compound	system	functional	remark	result
SiO2(101) surface (α-cristobalite) bearing 4.9 OH/nm² as single silanols	reaction O-Ni(C5H5)* + H2O + H2O → O-Ni(OH)* + CpH + H2O (co-reactant's ligand exchange; following O-H* + NiCp2 → O-Ni(C5H5)* + CpH; the grafted Ni is bonded to one O of the surface), 1.63 nm² supercell	HSE06-D3(BJ)//r2SCAN+rVV10	r2SCAN+rVV10 missed its lab check on barriers; a higher saddle may lie on the way; a spin crossing wasn't calculated; the path was followed in a higher electronic state	activation barrier (from the adsorbed state) 2.27 eV; transition-state energy (relative to the separated reactants) 0.59 eV; reverse barrier (from the adsorbed products) 0.56 eV; overall barrier (largest rise from any state to a later one, desorption included) 2.38 eV
Si(001)-(2×1) with SB steps having rebonded edges and H passivation away from the reaction site	reaction CH3* + H* → CH4(g) (recombinative desorption) at two neighbouring rebonded atoms at a step's foot (Si-CH3 and Ge-H), 4.73 nm² supercell	r2SCAN+rVV10	this method missed its lab check on barriers; a state with two lone dangling bonds may have a lower, spin-polarized form	activation barrier 2.72 eV; reverse barrier (from the adsorbed products) 1.08 eV
diamond(100)-(2×1) surface whose dimer atoms each carry one H	etch step (*C)2(*CH)CH + Br(g) → (*C)2(*CH)C• + HBr(g) (Br• taking H), 1.01 nm² supercell	HSE06-D3(BJ)//r2SCAN+rVV10 with a CCSD(T) cluster correction	this method missed its lab check on barriers; no saddle was found; semilocal DFT tends to lower or remove radicals' barriers; the gas has taken charge in one state, which semilocal DFT tends to put too low	activation barrier (from the adsorbed state) 1.23 eV
β-phase Si3N4 (0001) surface functionalized with NH2 at 6.0 groups/nm² and NH at 6.0 groups/nm²	etch step (*N)ZrF3 + HF(g) + H2O(g) → *NH + H2O(g) + ZrF4(g) (HF breaking the last Zr-N back bond, with H2O as the proton's relay; once the site has reacted with 2 HF; Zr in place of the reacting Si atom; the site also has a dative bond to *NH2), cell area 1.50 nm²	HSE06-D3(BJ)//r2SCAN+rVV10	r2SCAN+rVV10 missed its lab check on barriers; a higher saddle may lie on the way	activation barrier (from the adsorbed state) 1.10 eV; transition-state energy (relative to the separated reactants) -0.37 eV; reverse barrier (from the adsorbed products) 1.59 eV; overall barrier (largest rise from any state to a later one, desorption included) 2.47 eV
In0.5Ga0.5As(110) at zero adsorbate coverage	etch step *InCl2 + Cl2(g) → *InCl2-Cl + Cl (on 1 As and 1 In), where Cl is shared with In (Cl2 splitting its Cl-Cl bond; once the site has reacted with 2 Cl2), 1.46 nm² supercell	r2SCAN+rVV10	not checked against measurements; a barrierless path may exist; a lower path may exist; a surface atom is also pulled from its site; the alloy is an ordered stand-in; the saddle may be that of another motion	activation barrier (from an intermediate) 0.30 eV; transition-state energy (relative to the separated reactants) -0.47 eV; overall barrier (largest rise from any state to a later one) 0.30 eV
clean wurtzite ZnO(10-10) surface	etch step (*F)(*O)3ZnF → the surface without it + ZnF2(g) (ZnF2 leaving; once the site has reacted with 2 HF), cell area 1.34 nm²	rev-vdW-DF2//r2SCAN+rVV10	not checked against measurements; a higher saddle may lie on the way; it's only for a move to another site; the saddle may be that of another motion	activation barrier 2.30 eV; reverse barrier (from the adsorbed products) 0.69 eV; overall barrier (largest rise from any state to a later one, desorption included) 3.02 eV
hydrogen-passivated Si(100)-2×1 surface with one hydrogen atom on each dimer atom	etch step (*Si)2(*SiH)Si• + HBr(g) → (*Si)2(*SiH)SiBr + H(g) (the dangling bond taking Br from HBr), cell area 1.18 nm²	HSE06-D3(BJ)//r2SCAN+rVV10	this method missed its lab check on barriers; semilocal DFT tends to lower or remove radicals' barriers	activation barrier (from the adsorbed state) 0.61 eV; transition-state energy (relative to the separated reactants) 0.30 eV; reverse barrier (from the adsorbed products) 0.13 eV; overall barrier (largest rise from any state to a later one, desorption included) 0.61 eV
(111)-oriented germanium in which every top surface atom carries one H atom	etch step (*Ge)GeH2(OH) + HF(g) → *GeH + GeH2F(OH)(g) (HF breaking the last Ge-Ge back bond), cell area 1.25 nm²	HSE06-D3(BJ)//r2SCAN+rVV10 with a ωB97M-V cluster correction	r2SCAN+rVV10 missed its lab check on barriers	activation barrier (from the adsorbed state) 2.19 eV; transition-state energy (relative to the separated reactants) 1.70 eV; reverse barrier (from the adsorbed products) 2.00 eV
adsorbate-free rutile-type SnO2(110)	ligand transfer O* + NbF5 → O-NbF4* + F*, which hands F to a top Sn atom (originally bonded to 5 O), 1.29 nm² supercell	r2SCAN+rVV10	not checked against measurements; sensitive to the slab's thickness; the ligand ends on another atom; the saddle may be that of another motion	activation barrier (from the adsorbed state) 0.28 eV; transition-state energy (relative to the separated reactants) -2.30 eV; reverse barrier 0.81 eV; overall barrier (largest rise from any state to a later one) 0.28 eV
GaN(10-10) at zero adsorbate coverage	etch step *GaCl + Cl2(g) → *GaCl-Cl + Cl (on 1 N), where Cl is shared with Ga (Cl2 splitting its Cl-Cl bond; once the site has reacted with 1 Cl2), 0.99 nm² supercell	rev-vdW-DF2//r2SCAN+rVV10	not checked against measurements; a barrierless path may exist; a higher saddle may lie on the way; a lower path may exist; the saddle covers only a later part of the step	activation barrier (from the start of the path) 0.50 eV; transition-state energy (relative to the separated reactants) -2.15 eV
a-Zr2Al2O7	reaction Zr-O + NH3 → Zr-NH2 + H-O of one molecule with one Zr-O bond, for a single typical 2.02 Å bond, target Zr 7-fold coordinated by O, leaving O attached to 1 Al and 2 Zr at 106° and 121° to the bond	rev-vdW-DF2 on r2SCAN+rVV10 geometries	barely checked against measurements; a learned potential made the glass; other bonds change too; probably about 0.2 eV too low, to judge by coupled cluster on molecules; the search is unsure in glasses with a metal; includes the molecule's move from another atom, where it may react more easily; the attacked bond doesn't fully break	activation barrier (from the molecule's lowest state beside the bond) 0.38 eV
MgO(100) at zero adsorbate coverage	ligand transfer O* + SiF4 → O-SiF3* + F*, which hands F to a top Mg atom (originally bonded to 5 O), 1.41 nm² supercell	rev-vdW-DF2//r2SCAN+rVV10	not checked against measurements; a higher saddle may lie on the way; a lower path may exist; the saddle covers only a later part of the step; the saddle may be that of another motion	activation barrier (from the adsorbed state) 1.74 eV; transition-state energy (relative to the separated reactants) 0.25 eV; overall barrier (largest rise from any state to a later one) 1.74 eV
pristine anatase TiO2(001)	etch step HCl(g) → Cl (on 1 Ti) + H (on 1 O), with the surface's Ti-O parted (HCl splitting its H-Cl bond, starting over Ti and O), 1.28 nm² supercell	r2SCAN+rVV10	not checked against measurements; no saddle was found; the surface is metastable, as it has a lower form	activation barrier (from the start of the path) 0.00 eV
a-La2Si2O7	reaction Si-O + H2 → Si-H + H-O of one molecule with one Si-O bond, single typical site, bond length 1.63 Å, target Si coordination: 4 O, leaving O coordination: 1 Si and 2 La, angles to the bond at O: 103°, 134°	rev-vdW-DF2 on r2SCAN+rVV10 geometries	barely checked against measurements; a learned potential made the glass; other bonds change too; probably about 0.2 eV too low, to judge by coupled cluster on molecules; the search is unsure in glasses with a metal; the highest of 2 saddles; includes the molecule's move from another atom, where it may react more easily	activation barrier (from the molecule's lowest state beside the bond) 2.06 eV
hydroxylated hexagonal La2O3(0001), with 10.0 OH per nm²	reaction OH* + N2H4 → NHNH2* + H2O (surface group's replacement), 1.20 nm² cell	ωB97M-V//r2SCAN+rVV10	not checked against measurements; the barrier may be largely the molecule's release from another site; the saddle may be that of another motion	activation barrier (from the adsorbed state) 1.33 eV; transition-state energy (relative to the separated reactants) 0.50 eV; reverse barrier (from the adsorbed products) 0.18 eV; overall barrier (largest rise from any state to a later one, desorption included) 1.61 eV
GaAs(110) with Ga-OH and As-H surface groups, one on each top Ga and As atom	reaction O-H* + Hf(NMe2)4 → O-Hf(NMe2)3* + HNMe2 (first ligand exchange), 1.35 nm² supercell	rev-vdW-DF2//r2SCAN+rVV10	r2SCAN+rVV10 missed its lab check on barriers; a barrierless path may exist; a lower path may exist; a more strongly bound state lies off this path	activation barrier (from the adsorbed state) 0.01 eV